Computed values

Calculations on the etch step (*O)SiF3 + HCl(g) → *OH + SiClF3(g) (HCl breaking the last Si-O back bond; once the site has reacted with 2 HF) on NH$_{2}$-terminated α-cristobalite SiO$_{2}$(101) at 4.9 NH$_{2}$ nm⁻² (periodic slab with a lateral area of 1.63 nm²) with r2SCAN+rVV10 (remark: not checked against measurements; a proton is already shared or passed in the adsorbed state; the surface is metastable, as it has a lower form) yield an adsorption energy before reaction (negative if bound) of -0.94 eV.